## O* on the Ir(111)-supported Rh monolayer with +8% applied strain
PET-MAD (a learned potential) results
O adsorption energy at 1/4 ML: -3.50 eV
O adsorption energy from 1/4 to 1/2 ML: -2.89 eV
O adsorption energy from 1/2 to 1 ML: -2.36 eV
upright O vibration at 1/4 ML: 372 cm⁻¹

## chemisorbed oxygen on Zr(0001) dosed at 400 K with 1 L of O<sub>2</sub>
PET-MAD (a learned potential) results
adsorption energy of the last O atoms: -7.05 eV
mean O adsorption energy: -7.14 eV